{"compound": "(-111) facet of monoclinic HfO2 hydroxylated to 2.3 terminal and 2.3 bridging OH sites per nm²", "system": "band of the bend of OH bonded to Hf (one mode per cell) at the reacting site before the step OH* + EtSH → SEt* + H2O, simulation cell of 1.3 nm²", "method": "GGA-PBEsol", "remark": "not checked against measurements", "absolute IR intensity A per cell (E-field perpendicular to the surface) [km/mol]": 18}
{"compound": "β-Si3N4(0001) with surface densities of 6.0 nm⁻² for NH2 and 6.0 nm⁻² for NH", "system": "band of the symmetric N-C stretch of CH3 bonded to N (mixed with the rock of CH3 bonded to N; 3 modes per cell) at the reacting site after the step N-H* + Hf(NMe2)4 → N-Hf(NMe2)3* + HNMe2, simulation cell of 1.5 nm²", "method": "GGA-PBEsol", "remark": "not checked against measurements; the product may have lower forms", "absolute IR intensity A per cell (E-field perpendicular to the surface) [km/mol]": 17}
{"compound": "clean Ru(0001) surface", "system": "band of the Ru-O stretch of O bonded to Mo and Ru (the lower in wavenumber of 2 such; one mode per cell) at the reacting site after the step MoO2Cl2 → MoO2Cl* + Cl*, simulation cell of 1.0 nm²", "method": "r2SCAN+rVV10", "remark": "not checked against measurements; the product may have lower forms", "absolute IR intensity A per cell (E-field perpendicular to the surface) [km/mol]": 0.5}
{"compound": "hydrogen-terminated silicon (100)-(2×1) with one hydrogen atom at each end of every dimer", "system": "band of the twist of CH2 bonded to C and Si (mixed with the rock of CH3 bonded to C; the lower in wavenumber of 2 such; one mode per cell) at the reacting site after the step Si-H* + Si(nPr)Cl3 → Si-Si(nPr)Cl2* + HCl, simulation cell of 1.2 nm²", "method": "GGA-PBEsol", "remark": "not checked against measurements; the product may have lower forms; rough, from few k-points", "IR intensity per cell summed over both in-plane directions [km/mol]": 3.8}
{"compound": "surface-hydroxylated α-Al2O3(0001) with bridge-bonded OH at an areal density of 15.3 nm⁻²", "system": "band of the symmetric Si-H stretch of SiH3 bonded to O (one mode per cell) at the reacting site after the step O-H* + SiH3(NSi2H6) → O-SiH3* + disilazane, simulation cell of 1.4 nm²", "method": "r2SCAN+rVV10", "remark": "not checked against measurements; the product may have lower forms", "absolute IR intensity A per cell (E-field perpendicular to the surface) [km/mol]": 33}
{"compound": "OH-terminated amorphous SiO2 (4.1 OH nm⁻²)", "system": "band of the O-H stretch of hydrogen-bonded OH bonded to Si (the 2nd highest in wavenumber of 3 such; one mode per cell) at the reacting site before the step O-H* + SiMe3Cl → O-SiMe3* + HCl, simulation cell of 1.5 nm²", "method": "GGA-PBEsol", "remark": "not checked against measurements; one small patch, and a learned potential made the glass; rough, from few k-points", "IR intensity per cell summed over both in-plane directions [km/mol]": 470}
{"compound": "4H-SiC(0001) passivated with one OH group per surface silicon", "system": "band of the Si-O stretch of OH bonded to Si (mixed with the motion of the slab's own bonds; the lower in wavenumber of 2 such; 11 modes per cell), simulation cell of 1.0 nm²", "method": "r2SCAN+rVV10", "remark": "not checked against measurements; an idealized termination", "absolute IR intensity A per cell (E-field perpendicular to the surface) [km/mol]": 0.0}
{"compound": "Ge(110) with adsorbed H covering the rest of the surface", "system": "band of the wag of SiH2 bonded to Ge and Si (one mode per cell) at the reacting site after the step Si2H6(g) → Si2H5* + H* (at two bonded surface atoms (bare Ge and bare Ge)), simulation cell of 1.4 nm²", "method": "rev-vdW-DF2", "remark": "not checked against measurements; the product may have lower forms", "absolute IR intensity A per cell (E-field perpendicular to the surface) [km/mol]": 69}